First-principles data

PBE0-D3(BJ)//ωB97X-D3(BJ) predicts that gaseous BCl2(NEt2) (name: dichloro(diethylamino)borane) (remark: not checked against measurements; the ion is at best metastable) has a vertical detachment energy of the anion of 0.70 eV. B2GP-PLYP-D3(BJ)//ωB97X-D3(BJ) predicts that gaseous Ga(Me-amd) (name: (N,N'-dimethylacetamidinato)gallium) (remark: not checked against measurements; the ion is at best metastable) has a vertical photodetachment energy of the anion in its rearranged form of 0.21 eV. r2SCAN-D4//ωB97X-D3(BJ) gives gaseous P(NH2) (name: amidophosphorus) (remark: not checked against measurements) a vertical detachment energy of the anion of 0.54 eV. B2GP-PLYP-D3(BJ)//ωB97X-D3(BJ) gives gaseous VI4 (name: vanadium tetraiodide) (remark: not checked against measurements; spin-contaminated; probably a little low, as the bonds to iodine come out too short) a vertical detachment energy of the anion of 3.82 eV. PBE0-D3(BJ)//ωB97X-D3(BJ) predicts that gaseous SiF3(NEt2) (name: (diethylamino)trifluorosilane) (remark: not checked against measurements; the ion is at best metastable) has a vertical detachment energy of the anion of 1.75 eV. B2GP-PLYP-D3(BJ)//ωB97X-D3(BJ) gives gaseous WI (name: tungsten monoiodide) (remark: not checked against measurements; includes a large, rough spin-orbit shift; a ground state's spin is unsure; probably a little low, as the bonds to iodine come out too short) a vertical detachment energy of the anion of 1.66 eV. PBE0-D3(BJ)//ωB97X-D3(BJ) gives gaseous C2Cl4 (name: tetrachloroethylene) (remark: not checked against measurements) a vertical detachment energy of the anion of 2.96 eV. B2GP-PLYP-D3(BJ)//ωB97X-D3(BJ) predicts that gaseous CoH2Cl (name: chlorodihydridocobalt) (remark: not checked against measurements) has a vertical detachment energy of the anion of 3.55 eV. PBE0-D3(BJ)//ωB97X-D3(BJ) predicts that gaseous CF2=C=CF2 (name: tetrafluoroallene) (remark: not checked against measurements) has a vertical detachment energy of the anion of 1.96 eV. CCSD(T)//ωB97X-D3(BJ) gives gaseous Fe(CO) (name: carbonyliron) (remark: not checked against measurements) a vertical detachment energy of the anion of 1.14 eV. B2GP-PLYP-D3(BJ)//ωB97X-D3(BJ) predicts that gaseous In(allyl) (name: (allyl)indium) (remark: not checked against measurements) has a vertical detachment energy of the anion of 0.29 eV. B2GP-PLYP-D3(BJ)//ωB97X-D3(BJ) gives gaseous SiF2(NH3) (name: amminedifluorosilicon) (remark: not checked against measurements; the ion is at best metastable) a vertical detachment energy of the anion (weakly bound fragments) of 0.73 eV. B2GP-PLYP-D3(BJ)//ωB97X-D3(BJ) gives gaseous TiF(NH3) (name: amminefluorotitanium) (remark: not checked against measurements; spin-contaminated) a vertical detachment energy of the anion of 0.49 eV. r2SCAN-D4//ωB97X-D3(BJ) gives gaseous OsO (name: osmium monoxide) (remark: not checked against measurements) a vertical detachment energy of the anion of 2.05 eV. r2SCAN-D4//ωB97X-D3(BJ) gives gaseous 1,2,4,5-C6H2F4 (name: 1,2,4,5-tetrafluorobenzene) (remark: not checked against measurements; the ion is at best metastable) a vertical detachment energy of the anion of 0.33 eV. B2GP-PLYP-D3(BJ)//ωB97X-D3(BJ) gives gaseous SiMe2Cl2 (name: dichlorodimethylsilane) (remark: not checked against measurements; the ion is at best metastable) a vertical detachment energy of the anion of 2.12 eV.